Computed values

Crystal & Case & Functional & Bader charge of the Li atom [e] & Total Bader charge of the ligands [e] & Outward displacement of the Li atom [Å] & Length of the Li atom's shortest bond to the surface [Å] & Number of the Li atom's remaining bonds to the surface \\
\hline
LiF(100) surface & top Li atom (originally bonded to 5 F) carrying 1 acac (the surface has 1 F fewer), periodic surface cell, 1.18 nm² in area & r²SCAN+rVV10 & 0.92 & -0.92 & 0.09 & 1.93 & 4 \\